Calculated properties

Within r2SCAN meta-GGA, NiNb4C2S4 (P2/m) is found to have a V/N of 14.7 Å^3/atom.